Simulation summary

bare (100) face of TiN, bis(ethylcyclopentadienyl)ruthenium adsorbed on a full inhibitor layer of octylphosphonic acid (bound by OctPO3H2 → PC8H18O3* + ½ H2; 5.0 per nm²), 1.78 nm² periodic slab model by optB88-vdW//r2SCAN+rVV10 (remark: not checked against measurements; its electronic state is in doubt) → molecular adsorption energy (negative if bound) -0.70 eV
amorphous HfO2 with 6.7 OH per nm², ZrCl4 adsorbed on a full inhibitor layer of butanethiol (bound by BuSH + OH* → C4H9S* + H2O; 3.3 per nm²), less one molecule per cell,, 1.19 nm² cell by r2SCAN+rVV10 (remark: not checked against measurements; one patch of a glass that a learned potential made) → molecular adsorption energy (negative if bound) -1.70 eV